Ru replacing Si at the (101) twin boundary in NiSi with the MnP structure, area per solute atom of 1.01 nm²; RPBE (remark: not checked against measurements; may depend strongly on the coverage; the solute relaxes over 1 Å off that site); energy of the solute at its most stable segregation site minus that on a substitutional site in bulk NiSi -1.18 eV
decomposition of SiH₂Cl₂* to SiHCl₂* + H* over silicon-terminated TaSi₂(101̄2) with preadsorbed fluorine (15.7 atoms/nm²), in-plane cell area 1.53 nm²; r2SCAN+rVV10//rev-vdW-DF2 (remark: the same calculation in rev-vdW-DF2 missed its lab check on clean surfaces' barriers; the surface itself rearranges; the layer rearranges into a lower form than its reference; it may split as it lands; the layer has a lower arrangement that the search missed; counts from the reactant's rearranged layer; the search may have missed a lower arrangement of the layer; may include a further rebuilding of the surface); transition-state energy relative to the adsorbed reactant 1.80 eV